Task: estimate the DFT-r2SCAN result for N8Sc2Y3Zr3 (R-3m).
Answer: net magnetization 0.0 μB per atom

Task: estimate the DFT-r2SCAN result for B3Mo5 (I4/mcm).
Answer: net magnetization 0.0 μB per atom

Task: estimate the DFT-r2SCAN result for UNiAs2 (P4/nmm).
Answer: net magnetization 0.0 μB per atom

Q: What does r2SCAN+U give for Cr2O8SnTe (Cmmm)?
A: The net magnetization is 0.0 μB per atom.

Task: estimate the r2SCANh result for In7Ga24ZrN32 (P-43m).
Answer: net magnetization 0.0 μB per atom

Q: What does DFT-HSE06 give for K2SnTe3 (Cmce)?
A: The net magnetization is 0.0 μB per atom.

Q: What does DFT-HSE06 give for Al3InP4 (P-43m)?
A: The net magnetization is 0.0 μB per atom.

Q: What does DFT-r2SCAN give for Ni7Si (Fm-3m)?
A: The net magnetization is 0.5 μB per atom.

Q: What does r2SCAN+rVV10 give for rubidium metatitanate (Cmcm)?
A: The net magnetization is 0.0 μB per atom.

Q: What does r2SCAN+rVV10 give for La3Si2O (C2/c)?
A: The net magnetization is 0.0 μB per atom.

Task: estimate the DFT-r2SCAN result for calcium magnesium dioxide (Pmmn).
Answer: net magnetization 0.0 μB per atom

Q: What does DFT-r2SCAN give for C40 vanadium digermanide?
A: The net magnetization is 0.1 μB per atom.

Q: What does DFT-r2SCAN give for AgTa2Te4 (Pm)?
A: The net magnetization is 0.0 μB per atom.

Task: estimate the r2SCAN+rVV10 result for tantalum oxide nitride (I41md).
Answer: net magnetization 0.0 μB per atom

Task: estimate the DFT-r2SCAN result for In2PSb (P-4m2).
Answer: net magnetization 0.0 μB per atom

Q: What does r2SCAN+rVV10 give for LiNpSb2 (P4/nmm)?
A: The net magnetization is 0.0 μB per atom.